{"formula": "PbSnSe2", "sg": "R-3m", "case": "+3.6% uniaxial strain along [11-20]", "xc": "PBEsol", "theoretical band-gap energy [eV]": 0.00}
{"formula": "CuPt-ordered Ga0.5Al0.5As", "sg": "R3m, rhombohedral", "case": "under 1 GPa pressure", "xc": "GFN1-xTB (tight binding)", "lowest optical-branch frequency at the BZ center (negative for an imaginary mode) [cm⁻¹]": 41.43}
{"formula": "CuSe", "sg": "F-43m, cubic", "xc": "r2SCAN+D4", "remark": "doubtful: it includes the strain energy of another functional's geometry", "total energy with respect to the P63/mmc structure [meV atom⁻¹]": -1.14}
{"formula": "Hf3SSe5", "sg": "R3, rhombohedral", "case": "-1% (0001) biaxial strain", "xc": "r2SCAN+D3(BJ)", "strain energy [meV atom⁻¹]": 2.535, "mean in-plane stress σ∥ (positive = tensile) [GPa]": -1.593}